Relaxed structures from a DFT study of interstitial N at the threading mixed (a+c) dislocation in GaN (P63mc)

They can include metastable forms and reference structures, such as a clean host or a free molecule. Learned potentials proposed many of the starting structures, and made any amorphous part.

The defect in the dipole's cell (Ga336N337, charge -3), relaxed in r2SCAN:
673
Lattice="19.2073 -19.3712 2.4399 18.9034 19.3712 -3.2153 0 0 10.3674" pbc="T T T"
N 21.728 9.215 -1.76
N 16.999 11.987 -1.84
N 23.362 11.991 -1.769
N 20.204 11.982 -1.729
N 15.628 14.812 -1.657
Ga 13.689 10.19 -1.568
N 18.809 14.767 -1.602
N 21.971 14.761 -1.601
Ga 28.051 7.451 -1.484
Ga 26.463 10.159 -1.351
N 20.669 17.542 -1.392
N 17.505 17.577 -1.389
Ga 16.912 10.121 -1.262
Ga 15.374 12.929 -1.265
Ga 24.929 7.416 -1.189
Ga 23.317 10.154 -1.16
Ga 24.957 12.913 -1.161
Ga 26.638 4.701 -1.121
Ga 18.558 7.356 -1.135
Ga 21.771 7.387 -1.077
Ga 20.133 10.133 -1.129
Ga 18.605 12.9 -1.09
Ga 21.8 12.906 -1.06
Ga 20.34 4.619 -0.916
Ga 23.521 4.646 -0.941
Ga 17.242 15.707 -0.907
Ga 20.412 15.678 -0.893
Ga 28.61 2.068 -0.839
Ga 32.184 1.207 -0.667
Ga 25.456 1.909 -0.718
Ga 19.113 18.461 -0.673
Ga 35.347 1.015 -0.622
Ga 19.131 1.836 -0.632
Ga 22.294 1.871 -0.649
Ga 30.334 -0.595 -0.53
Ga 27.348 -0.821 -0.405
N 7.084 4.641 -0.28
N 32.61 4.833 -0.312
Ga 12.848 0.55 -0.124
Ga 34.165 3.78 -0.108
N 10.359 4.581 -0.114
N 8.858 7.388 -0.08
N 31.298 -4.417 0.03
Ga 9.888 0.849 0.04
Ga 29.457 -3.59 0.069
Ga 3.582 0.928 0.072
Ga 6.744 0.919 0.053
N 10.515 10.186 0.055
N 12.123 7.325 0.208
Ga 16.778 -3.788 0.317
Ga 5.45 3.701 0.271
Ga 8.66 3.674 0.334
N 29.562 4.805 0.319
N 13.728 4.415 0.41
Ga 7.211 6.474 0.446
N 13.732 10.181 0.407
N 27.995 7.469 0.459
Ga 31.287 -6.307 0.608
Ga 11.931 3.59 0.56
Ga 10.43 6.428 0.631
N 15.335 7.293 0.59
N 26.419 10.183 0.594
N 12.203 -4.769 0.741
Ga 31.216 4.083 0.732
N 16.933 10.127 0.703
N 15.395 12.963 0.699
Ga 15.396 -6.581 0.843
N 26.608 4.684 0.822
N 18.574 7.337 0.828
N 24.905 7.416 0.758
Ga 12.079 9.226 0.842
N 20.132 10.138 0.828
N 23.295 10.167 0.79
N 24.912 12.947 0.788
N 10.648 -7.433 0.904
N 17.123 4.516 0.925
Ga 29.621 6.598 0.933
N 21.77 7.378 0.877
N 18.597 12.923 0.869
N 21.773 12.931 0.894
N 20.36 4.589 1.044
N 23.525 4.627 1.01
Ga 13.676 6.309 1.014
N 17.172 15.741 1.04
Ga 13.847 -9.265 1.091
N 33.556 -1.631 1.085
N 28.634 1.999 1.116
Ga 28.03 9.265 1.086
Ga 13.677 12.086 1.052
N 20.363 15.713 1.06
Ga 13.842 -4.055 1.197
N 25.473 1.879 1.239
Ga 15.276 9.196 1.187
N 7.564 -7.389 1.257
N 9.237 -4.666 1.286
Ga 33.279 -3.515 1.343
N 35.37 1.052 1.339
N 32.223 1.317 1.291
N 15.996 1.653 1.348
N 19.15 1.793 1.326
N 22.312 1.843 1.307
Ga 26.519 6.521 1.329
N 19.072 18.504 1.281
Ga 12.279 -6.583 1.352
N 30.312 -0.592 1.393
Ga 28.225 3.83 1.423
Ga 16.953 6.415 1.404
Ga 18.518 9.208 1.416
Ga 24.893 9.243 1.36
Ga 16.943 11.992 1.383
Ga 10.697 -9.24 1.521
N 6.187 -4.609 1.52
N 27.343 -0.854 1.543
Ga 23.383 6.479 1.525
Ga 21.729 9.227 1.47
Ga 20.173 11.982 1.497
Ga 23.357 11.99 1.465
Ga 15.44 14.818 1.47
N 11.205 -1.983 1.573
N 21.051 -0.952 1.64
N 24.206 -0.916 1.587
Ga 15.589 3.531 1.576
Ga 20.196 6.457 1.551
Ga 18.732 14.756 1.615
Ga 21.93 14.75 1.627
N 8.073 -1.848 1.7
N 14.754 -1.355 1.705
N 17.881 -1.042 1.716
Ga 18.805 3.666 1.738
Ga 25.148 3.733 1.674
Ga 9.174 -6.505 1.801
N 4.923 -1.829 1.785
Ga 35.19 -0.828 1.8
N 12.827 0.576 1.805
Ga 21.999 3.704 1.76
N 34.154 3.863 1.83
Ga 20.622 17.524 1.834
Ga 17.444 17.556 1.848
Ga 10.838 -3.82 1.866
N 22.982 -3.703 1.904
N 26.17 -3.671 1.891
Ga 32.128 -0.607 1.898
Ga 27.141 1.025 1.942
N 19.842 -3.737 2.004
N 29.432 -3.592 2.026
N 3.607 0.948 2.028
N 6.767 0.943 2.008
N 9.901 0.886 1.991
Ga 23.955 0.953 2.016
Ga 30.316 1.376 1.957
N 23.078 -14.721 2.131
N 24.794 -6.465 2.124
Ga 17.656 0.846 2.097
Ga 20.791 0.921 2.061
Ga 33.829 2.009 2.121
N 19.914 -14.708 2.206
N 24.825 -11.972 2.243
N 23.259 -9.227 2.243
N 21.604 -6.484 2.168
N 28.042 -6.435 2.235
Ga 7.784 -3.706 2.156
Ga 14.648 0.591 2.249
N 5.473 3.719 2.229
N 21.632 -11.976 2.272
N 26.474 -9.211 2.285
N 16.754 -3.87 2.253
Ga 4.662 -3.688 2.283
Ga 22.691 -1.833 2.349
Ga 25.853 -1.794 2.313
Ga 29.016 -1.7 2.265
N 8.69 3.702 2.297
N 16.792 -14.648 2.405
N 18.478 -11.961 2.446
N 20.088 -9.242 2.358
N 18.464 -6.527 2.369
Ga 19.535 -1.872 2.425
Ga 12.877 -1.39 2.411
Ga 9.714 -0.996 2.398
N 7.224 6.477 2.406
N 31.357 -6.385 2.547
Ga 16.38 -2.025 2.532
Ga 3.371 -0.917 2.517
Ga 6.537 -0.925 2.47
N 11.962 3.603 2.516
N 31.103 3.757 2.544
Ga 19.619 -18.434 2.55
N 16.941 -9.241 2.631
Ga 24.626 -4.584 2.611
N 10.466 6.433 2.598
Ga 21.482 -15.677 2.739
Ga 21.462 -4.618 2.664
Ga 27.852 -4.523 2.686
Ga 11.563 1.712 2.718
Ga 8.39 1.826 2.734
Ga 5.218 1.855 2.726
N 15.35 -11.911 2.775
Ga 23.227 -7.368 2.818
N 15.336 -6.55 2.782
Ga 2.049 1.852 2.755
N 12.123 9.196 2.816
Ga 18.346 -15.66 2.857
Ga 23.224 -12.903 2.854
Ga 21.694 -10.149 2.933
Ga 24.87 -10.122 2.893
Ga 20.08 -7.406 2.943
Ga 26.436 -7.328 2.854
Ga 18.372 -4.675 2.852
Ga 7.099 4.615 2.943
Ga 32.688 4.689 2.916
N 29.565 6.515 2.868
Ga 20.065 -12.912 2.952
Ga 28.083 -10.108 3.008
N 13.79 -9.231 3.032
N 13.722 -3.768 3.014
N 13.742 6.307 2.993
N 27.983 9.23 3.027
N 13.71 12.113 3.028
Ga 18.551 -10.159 3.127
Ga 29.689 -7.263 3.101
Ga 31.148 -4.471 3.114
Ga 10.363 4.545 3.099
Ga 8.841 7.376 3.14
Ga 16.937 -12.883 3.197
N 12.209 -11.887 3.232
Ga 16.966 -7.431 3.243
N 15.314 9.192 3.159
N 12.216 -6.521 3.291
Ga 15.311 -4.715 3.335
N 33.081 -3.566 3.281
N 26.462 6.483 3.272
N 24.867 9.228 3.306
Ga 10.464 10.175 3.277
N 16.984 12.003 3.347
N 28.126 3.744 3.356
N 16.982 6.394 3.37
Ga 12.085 7.32 3.418
N 18.54 9.202 3.377
N 21.727 9.217 3.423
N 23.36 11.992 3.415
N 15.607 14.865 3.448
Ga 15.42 -10.133 3.469
N 10.641 -9.202 3.463
N 15.539 3.533 3.519
N 20.188 6.435 3.509
N 23.348 6.453 3.476
N 20.198 11.987 3.454
Ga 13.848 -12.78 3.639
N 25.075 3.69 3.62
Ga 13.767 4.44 3.646
Ga 29.763 4.696 3.58
Ga 13.67 10.216 3.609
N 18.807 14.776 3.571
N 21.968 14.763 3.579
Ga 13.841 -7.443 3.688
N 9.113 -6.46 3.744
N 35.133 -0.805 3.736
N 18.763 3.635 3.697
N 21.945 3.667 3.714
Ga 28.069 7.423 3.703
N 10.74 -3.734 3.8
N 32.092 -0.587 3.834
Ga 15.298 7.319 3.799
Ga 26.47 10.149 3.834
N 17.498 17.614 3.806
N 20.666 17.55 3.789
Ga 12.27 -10.109 3.895
N 27.041 0.981 3.896
N 30.227 1.278 3.875
Ga 16.903 10.133 3.918
Ga 15.361 12.983 3.896
Ga 12.353 -4.725 3.987
N 17.602 0.803 4.046
N 20.726 0.874 4.014
N 23.871 0.907 3.969
Ga 18.555 7.361 4.047
Ga 24.934 7.414 3.996
Ga 23.318 10.154 4.023
Ga 24.959 12.91 4.023
Ga 10.715 -7.419 4.15
N 7.717 -3.655 4.101
N 33.833 2.083 4.062
Ga 17.082 4.573 4.136
Ga 26.646 4.701 4.065
Ga 21.771 7.389 4.106
Ga 20.13 10.136 4.053
Ga 18.6 12.91 4.093
Ga 21.799 12.908 4.123
N 4.608 -3.648 4.233
N 28.9 -1.75 4.201
N 14.608 0.562 4.182
Ga 23.52 4.648 4.242
Ga 17.253 15.729 4.25
N 22.61 -1.884 4.3
N 25.758 -1.844 4.263
Ga 33.468 -1.743 4.311
N 12.819 -1.314 4.346
Ga 20.338 4.621 4.267
Ga 20.414 15.684 4.285
N 19.467 -1.928 4.378
N 6.481 -0.878 4.425
N 9.654 -0.944 4.357
Ga 28.578 2.052 4.367
N 19.644 -18.41 4.508
Ga 7.589 -7.392 4.5
Ga 9.265 -4.692 4.531
N 16.369 -2.106 4.482
N 3.323 -0.875 4.47
Ga 32.141 1.274 4.499
Ga 22.284 1.873 4.534
Ga 25.438 1.912 4.462
Ga 19.112 18.473 4.513
N 21.372 -4.668 4.611
N 24.511 -4.636 4.558
N 27.647 -4.595 4.595
Ga 30.299 -0.576 4.639
Ga 35.313 0.983 4.572
Ga 15.975 1.733 4.569
Ga 19.125 1.838 4.551
N 21.501 -15.657 4.692
N 11.499 1.794 4.675
N 2.007 1.893 4.709
N 5.178 1.894 4.681
N 8.351 1.872 4.69
N 18.356 -15.632 4.805
N 23.227 -12.894 4.807
N 24.859 -10.134 4.849
N 23.179 -7.398 4.77
N 26.396 -7.369 4.812
N 30.586 -4.758 4.809
N 18.275 -4.738 4.794
Ga 6.172 -4.624 4.756
Ga 11.152 -2.068 4.808
Ga 24.176 -0.884 4.819
Ga 27.305 -0.812 4.773
N 32.562 4.782 4.843
N 20.055 -12.899 4.901
N 21.668 -10.155 4.883
N 20.019 -7.432 4.89
Ga 8.038 -1.879 4.928
Ga 14.723 -1.273 4.943
Ga 17.861 -0.982 4.938
Ga 21.026 -0.915 4.868
N 7.083 4.642 4.905
N 28.081 -10.148 4.971
Ga 4.885 -1.849 5.013
N 16.912 -12.859 5.138
N 18.509 -10.161 5.071
N 29.651 -7.389 5.06
Ga 22.937 -3.675 5.133
Ga 26.082 -3.646 5.138
Ga 12.845 0.55 5.06
Ga 34.156 3.789 5.076
N 10.358 4.583 5.07
N 8.86 7.393 5.108
N 16.888 -7.467 5.185
Ga 19.821 -3.702 5.238
Ga 29.237 -3.569 5.249
Ga 9.885 0.85 5.223
Ga 6.74 0.919 5.237
Ga 18.092 -17.495 5.266
Ga 24.772 -6.432 5.348
N 15.184 -4.81 5.272
Ga 3.574 0.926 5.256
N 10.522 10.201 5.25
Ga 19.956 -14.752 5.441
Ga 23.107 -14.75 5.361
N 15.359 -10.153 5.409
Ga 21.601 -6.46 5.4
Ga 28.003 -6.363 5.436
N 12.125 7.33 5.394
Ga 21.657 -11.99 5.505
Ga 24.834 -11.978 5.469
Ga 23.264 -9.217 5.472
Ga 26.462 -9.194 5.505
Ga 16.771 -3.791 5.502
Ga 5.448 3.701 5.455
Ga 8.66 3.675 5.518
N 29.681 4.693 5.513
Ga 16.856 -14.712 5.641
N 13.777 -12.828 5.571
Ga 20.111 -9.238 5.595
N 13.762 -7.48 5.627
Ga 18.482 -6.505 5.611
N 13.727 4.416 5.594
Ga 7.212 6.477 5.631
N 28.025 7.431 5.64
N 13.745 10.182 5.583
Ga 18.524 -11.988 5.684
Ga 11.93 3.591 5.744
N 12.207 -10.14 5.834
Ga 31.191 -6.208 5.836
Ga 10.432 6.431 5.814
N 15.337 7.292 5.772
N 26.432 10.167 5.777
Ga 16.983 -9.264 5.874
N 12.2 -4.773 5.924
N 24.916 7.41 5.942
N 16.943 10.117 5.884
N 15.45 12.98 5.869
Ga 15.408 -11.969 6.027
Ga 15.392 -6.585 6.028
Ga 31.296 3.772 6.018
N 26.632 4.677 6.007
N 18.576 7.333 6.01
Ga 12.087 9.234 6.024
N 20.139 10.131 6.01
N 23.302 10.161 5.974
N 24.922 12.94 5.971
N 10.648 -7.442 6.088
N 17.123 4.516 6.108
Ga 29.657 6.512 6.092
N 21.774 7.376 6.06
N 18.624 12.917 6.054
N 21.787 12.927 6.077
N 33.618 -1.541 6.229
N 20.36 4.589 6.227
N 23.527 4.63 6.192
Ga 13.677 6.31 6.198
Ga 13.725 12.081 6.213
N 17.33 15.746 6.207
N 20.423 15.717 6.239
Ga 13.845 -9.274 6.276
N 31.997 1.9 6.291
N 28.624 1.974 6.319
Ga 28.044 9.236 6.263
N 7.566 -7.395 6.442
Ga 13.84 -4.06 6.383
N 25.446 1.897 6.417
Ga 15.283 9.192 6.368
Ga 12.284 -11.944 6.482
Ga 12.278 -6.587 6.536
N 9.237 -4.669 6.47
N 35.315 1.124 6.532
N 15.993 1.653 6.531
N 19.145 1.794 6.509
N 22.301 1.846 6.49
Ga 26.535 6.513 6.511
Ga 24.901 9.237 6.542
N 19.109 18.515 6.466
N 30.29 -0.542 6.566
Ga 28.262 3.811 6.596
Ga 16.954 6.414 6.587
Ga 18.526 9.201 6.599
Ga 16.969 11.974 6.557
Ga 23.367 11.984 6.648
Ga 10.702 -9.25 6.707
N 6.186 -4.611 6.703
N 27.253 -0.784 6.714
Ga 20.199 6.455 6.735
Ga 23.388 6.48 6.708
Ga 21.736 9.222 6.654
Ga 20.191 11.971 6.68
Ga 33.472 -3.412 6.76
N 11.204 -1.984 6.757
N 21.034 -0.951 6.823
N 24.172 -0.909 6.771
Ga 15.589 3.531 6.761
Ga 18.828 14.746 6.804
Ga 21.966 14.745 6.812
Ga 15.716 14.779 6.754
N 8.072 -1.848 6.884
N 14.75 -1.355 6.889
N 17.873 -1.043 6.899
Ga 18.804 3.666 6.922
Ga 22.001 3.706 6.944
Ga 25.153 3.743 6.855
Ga 9.176 -6.509 6.984
Ga 10.838 -3.822 7.049
N 31.596 -3.293 6.961
N 4.921 -1.827 6.968
Ga 35.166 -0.756 6.981
N 12.824 0.577 6.99
N 34.138 3.922 7.025
Ga 20.648 17.525 7.018
Ga 17.493 17.558 7.015
N 22.924 -3.705 7.086
N 26.022 -3.673 7.086
N 28.936 -3.415 7.05
Ga 27.105 1.061 7.131
N 18.051 -17.45 7.219
N 19.818 -3.739 7.187
Ga 31.846 -1.416 7.194
N 6.765 0.945 7.192
N 9.899 0.887 7.174
Ga 20.784 0.922 7.246
N 3.601 0.952 7.212
Ga 23.942 0.958 7.199
Ga 30.34 1.293 7.151
N 23.075 -14.724 7.315
N 24.773 -6.473 7.309
Ga 7.785 -3.707 7.339
Ga 17.652 0.846 7.281
Ga 33.728 2.072 7.28
N 19.907 -14.716 7.389
N 24.824 -11.974 7.427
N 23.254 -9.235 7.427
N 21.593 -6.489 7.353
N 28.022 -6.411 7.417
N 16.742 -3.873 7.437
Ga 28.897 -1.639 7.424
Ga 14.646 0.591 7.432
N 5.474 3.723 7.413
N 21.628 -11.982 7.456
N 20.083 -9.247 7.542
N 26.474 -9.213 7.469
Ga 4.663 -3.688 7.464
Ga 22.671 -1.834 7.533
Ga 25.819 -1.796 7.488
N 8.69 3.704 7.48
N 16.79 -14.652 7.584
N 18.474 -11.966 7.629
N 18.456 -6.532 7.554
Ga 19.524 -1.873 7.609
Ga 12.875 -1.391 7.595
Ga 9.713 -0.996 7.581
N 7.231 6.488 7.591
Ga 19.605 -18.442 7.737
Ga 16.374 -2.026 7.716
Ga 3.371 -0.914 7.7
Ga 6.537 -0.924 7.654
N 11.961 3.605 7.7
N 16.933 -9.25 7.815
N 31.39 -6.291 7.836
Ga 24.546 -4.596 7.801
N 10.468 6.438 7.781
Ga 21.478 -15.68 7.923
Ga 21.429 -4.623 7.851
Ga 27.746 -4.503 7.864
Ga 11.561 1.714 7.902
Ga 8.389 1.828 7.917
Ga 2.041 1.857 7.938
Ga 5.216 1.857 7.909
N 31.078 3.886 7.886
Ga 18.335 -15.672 8.038
Ga 23.222 -12.905 8.037
N 15.337 -11.93 7.965
Ga 23.216 -7.379 8
Ga 26.43 -7.329 8.021
N 15.331 -6.554 7.966
Ga 18.357 -4.679 8.037
N 29.54 6.571 8.032
N 12.129 9.206 7.998
Ga 20.06 -12.917 8.135
Ga 21.689 -10.155 8.117
Ga 24.869 -10.124 8.075
Ga 20.072 -7.411 8.127
Ga 7.101 4.622 8.127
Ga 32.669 4.771 8.11
Ga 28.087 -10.098 8.193
N 13.785 -9.238 8.216
Ga 29.702 -7.226 8.242
N 13.718 -3.771 8.198
N 13.742 6.308 8.177
N 27.975 9.249 8.206
N 13.776 12.061 8.186
Ga 18.546 -10.164 8.311
Ga 10.363 4.548 8.283
Ga 8.85 7.391 8.323
N 15.326 9.177 8.343
Ga 16.934 -12.888 8.382
N 12.21 -11.9 8.415
Ga 16.96 -7.438 8.426
N 12.214 -6.525 8.475
Ga 15.305 -4.719 8.521
Ga 31.681 -4.334 8.507
N 28.116 3.745 8.536
N 26.459 6.485 8.457
N 24.866 9.229 8.489
Ga 10.486 10.211 8.455
N 10.645 -9.211 8.646
N 16.986 6.389 8.554
Ga 12.084 7.323 8.601
N 18.546 9.195 8.56
Ga 15.411 -10.148 8.651
N 33.57 -3.457 8.726
N 15.539 3.533 8.703
N 20.19 6.432 8.692
N 23.347 6.451 8.659
Ga 13.824 -12.843 8.805
N 25.073 3.687 8.804
Ga 13.766 4.44 8.829
Ga 29.7 4.782 8.754
Ga 13.838 -7.45 8.871
N 9.117 -6.465 8.927
N 35.209 -0.747 8.932
N 18.765 3.633 8.881
N 21.947 3.664 8.898
N 10.742 -3.735 8.983
N 32.111 -0.658 9.001
Ga 15.303 7.31 8.984
Ga 12.269 -10.127 9.081
N 27.07 0.982 9.095
N 30.279 1.272 9.094
Ga 12.352 -4.729 9.171
N 17.606 0.803 9.231
N 20.734 0.873 9.199
N 23.887 0.906 9.156
N 33.819 2.088 9.24
Ga 10.716 -7.427 9.333
N 7.725 -3.657 9.283
Ga 17.085 4.57 9.321
N 4.631 -3.649 9.414
N 28.951 -1.771 9.409
N 14.611 0.561 9.365
N 22.63 -1.884 9.488
N 25.798 -1.842 9.451
Ga 33.595 -1.693 9.501
N 12.822 -1.316 9.53
N 9.658 -0.945 9.54
N 19.478 -1.927 9.564
N 6.489 -0.878 9.608
N 19.624 -18.396 9.695
Ga 7.598 -7.403 9.681
Ga 9.27 -4.696 9.714
N 16.375 -2.103 9.666
N 3.341 -0.872 9.654
N 21.397 -4.662 9.801
N 24.573 -4.628 9.76
N 27.84 -4.572 9.844
Ga 15.978 1.732 9.753
N 21.5 -15.653 9.876
Ga 6.187 -4.629 9.939
N 11.501 1.794 9.859
N 2.018 1.899 9.892
N 5.183 1.896 9.864
N 8.354 1.872 9.873
N 18.351 -15.612 9.986
N 23.231 -12.89 9.991
N 24.867 -10.127 10.033
N 23.191 -7.393 9.954
N 26.416 -7.356 9.988
N 18.287 -4.733 9.98
Ga 11.155 -2.069 9.991
Ga 24.201 -0.887 10.001
N 20.059 -12.892 10.084
N 21.673 -10.15 10.067
N 20.026 -7.427 10.074
Ga 8.044 -1.881 10.111
Ga 14.727 -1.272 10.127
Ga 17.868 -0.981 10.122
Ga 21.039 -0.916 10.052
N 28.1 -10.117 10.158
N 29.703 -7.303 10.213
Ga 4.898 -1.85 10.197
N 16.918 -12.842 10.323
N 18.515 -10.153 10.255
Ga 22.971 -3.672 10.321
Ga 26.165 -3.636 10.308
Ga 18.068 -17.467 10.447
N 16.894 -7.458 10.367
Ga 19.836 -3.699 10.423
Ga 23.107 -14.747 10.544
Ga 24.784 -6.433 10.535
N 15.19 -4.805 10.457
Ga 19.955 -14.745 10.624
N 15.366 -10.132 10.59
Ga 21.609 -6.458 10.584
Ga 28.011 -6.386 10.643
N 13.779 -12.775 10.745
Ga 21.661 -11.986 10.689
Ga 24.837 -11.973 10.654
Ga 23.269 -9.213 10.657
Ga 26.467 -9.187 10.692
Ga 16.852 -14.693 10.828
Ga 20.117 -9.233 10.778
N 13.765 -7.471 10.811
Ga 18.489 -6.5 10.794
Ga 18.53 -11.979 10.868
N 12.206 -10.12 11.019
Ga 16.99 -9.253 11.056
Ga 15.414 -11.945 11.198
Ga 12.272 -11.923 11.655
N 18.072 -17.425 12.401
